Task: estimate the r2SCAN+rVV10 result for Y6PtTe5 (C2/m, #12).
Answer: average Bader charge of Y 1.72 e, average Bader charge of Pt -3.08 e and average Bader charge of Te -1.45 e

Q: What does r2SCAN+rVV10 give for C16H14CdN4O2Se2 (P21/c)?
A: The calculated smallest valence-to-conduction band separation at the same k-point is 2.69 eV.

Task: estimate the r2SCAN meta-GGA result for Zr2NiPdAg2In2 (P-4m2, #115).
Answer: shear modulus 35.2 GPa, Young's modulus (Y) 97.0 GPa, Poisson ratio 0.38, density 9.19 g/cm3, K 133 GPa and elastic anisotropy index Aᵁ 3.7

Q: What does r2SCAN meta-GGA give for HfVGa (P4/nmm, #129)?
A: The bulk elastic modulus is 132 GPa.

Q: What does r2SCAN meta-GGA give for VCrIrSi (F-43m, #216)?
A: The average QTAIM atomic volume of V is 8.9 Å^3, the average QTAIM atomic volume of Cr is 10.6 Å^3, the average QTAIM atomic volume of Ir is 19.1 Å^3 and the average QTAIM atomic volume of Si is 11.2 Å^3.

Q: What does r2SCAN meta-GGA give for Y2ScGa (P4/mmm, #123)?
A: The average QTAIM atomic volume of Y is 21.7 Å^3, the average QTAIM atomic volume of Sc is 26.8 Å^3 and the average QTAIM atomic volume of Ga is 31.5 Å^3.

Q: What does r2SCAN meta-GGA give for VW2Ru9 (P4/mmm, #123)?
A: The interband imaginary permittivity ε″ at 3 eV is 30 and the interband imaginary permittivity ε″ at 5 eV is 10.

Q: What does r2SCAN meta-GGA give for TaFe6Al5 (P2/m, #10)?
A: The principal EFG component Vzz at the Ta site is -4.57 ×10²¹ V/m², the EFG asymmetry parameter η at the Ta site is 0.59, the Ta NQCC (absolute value) is 350 MHz and the highest zero-field quadrupole resonance frequency of the Ta nuclei is 72.3 MHz.

Task: estimate the r2SCAN meta-GGA result for Ba2AuZn5 (Cmcm).
Answer: formation energy per atom -0.31 eV per atom

Q: What does r2SCAN meta-GGA give for ScIr2In (P4/mmm)?
A: The calculated Eg^SOC is 0.00 eV.

Q: What does r2SCAN meta-GGA give for YZr4O9 (P1, #1)?
A: The principal EFG component Vzz at the Y site is 8.80 ×10²¹ V/m² and the EFG asymmetry parameter η at the Y site is 0.96.

Task: estimate the r2SCAN meta-GGA result for Ba2Pt6GaP (R-3m).
Answer: Fermi-level density of states 0.39 per eV per atom